Simulation summary

1. fluorite calcium fluoride, V$_\text{Ca}$-V$_\text{F}$ complex, charge -1, atom: Ca with 8 F at 2.25 to 2.42 Å, 3.8 Å from the defect: r2SCAN ΔSCF (remark: such values missed their lab check, which had only other elements) Ca 2p XPS chemical shift relative to the defect-free host -0.72 eV, Ca 2p BE shift due to initial-state effects, relative to the perfect lattice -0.71 eV, final-state contribution to the Ca 2p core-level shift relative to the perfect crystal -0.01 eV
2. Ge dangling bond (backed by three O) with added H near the interface of nitrided GeO2 on Ge(001), d$_{int}$ = 5.1 Å (in a-GeO$_{2}$, from interface #1): r²SCAN (remark: one site in one model; shallow levels aren't counted; a lower structure may be missing) Fermi-level-independent charge state within the band gap of Ge 0.00 e
3. amorphous In-Ga-Zn oxide (In:Ga:Zn = 2:1:2), O atom (bonded to 2 In and 2 Ga; 3.59 Å from the defect) at interstitial H (charge -1; as H on metal; nearest metals Ga at 1.7 Å, Ga at 1.8 Å, In at 2.7 Å, Zn at 3.0 Å and Ga at 3.3 Å): LAK on r2SCAN geometries (remark: such values missed their lab check; a learned potential made the glass; usually not the lowest form at this charge; the sign means little, as η is near 1) ¹⁷O quadrupole coupling constant (C_Q) 1.94 MHz
4. gaseous NiCl2(NHMe2), name: dichloro(dimethylamine)nickel: ωB97M-V//ωB97X-D3(BJ) (remark: not checked against measurements) EA (vertical) 1.78 eV, EA_ad 1.92 eV, first VDE of the corresponding monoanion 2.06 eV
5. reaction Ru(acac)2(CO)2* → Ru(acac)2(CO)* + CO* on Ru(0001) precovered with 1.3 acac per nm², 1.59 nm² cell, acac: acetylacetonate: harmonic transition-state theory on optB88-vdW//rev-vdW-DF2 (remark: the same calculation in rev-vdW-DF2 missed its lab check on clean surfaces' barriers; any barrier to entering the layer is left out; may be too fast, as any rise to the separated fragments isn't counted) log10 γ (reaction probability per gas-phase collision with the surface, no blocking by the layer, 300 °C) 0.0
6. amorphous SiO$_{2}$ with a surface OH density of 4.1 nm⁻², band of the bend of OH bonded to Si (mixed with the Si-O stretch of OH bonded to Si; motion of the slab's own bonds; the higher in wavenumber of 2 such; one mode per cell) at the reacting site before the step O-H* + SiH2I2 → O-SiH2I* + HI, 1.5 nm² surface cell: r2SCAN+rVV10 (remark: such values missed their lab check in r2SCAN+rVV10; one small patch, and a learned potential made the glass; less sure, as it couples to atoms that were held) ν̃_harm 868 cm-1
7. gaseous LuS⁺, singlet, cation of: lutetium monosulfide: ωB97X-D3(BJ) zero-point energy E$_{ZP}$ 0.034 eV, harmonic wavenumber (ω$_{e}$) 544 cm-1
8. SiH$_{3}$Br adspecies on the Si termination of Mo$_{3}$Si(110): rev-vdW-DF2 (remark: some starts fell apart, so it may be short-lived) change in zero-point energy upon adsorption 0.01 eV, total net Bader charge summed over the adsorbate atoms -0.44 e, adsorption-induced work function shift Δφ for a surface area of 1.35 nm² per adsorbate 0.18 eV, wavenumber of the stiffest harmonic adsorbate mode 2136 cm-1